First-principles data

When dicarbonyl(cyclopentadienyl)(ethyl)ruthenium adsorbed on clean molybdenum (110) surface (1.12 nm² of surface per supercell) is calculated with r²SCAN+rVV10, the d_min(C_molecule–Mo_surface) is 2.04 Å, the d_min(O_molecule–Mo_surface) is 2.18 Å, the d_min(Ru_molecule–Mo_surface) is 2.84 Å, the relative lengthening of the molecule's most elongated C-O bond upon adsorption is 16 % and the Bader net charge of the adsorbate is -2.15 e.